Calculated properties

orthorhombic ordered YGa0.75Al0.25 (Pmm2, no. 25), neutral aluminum-on-yttrium antisite (next to 2 Al and 5 Ga), supercell of 32 atoms / PBEsol / density of electronic states g(E) within roughly 0.4 eV on either side of the Fermi level: 0.804 states/eV per atom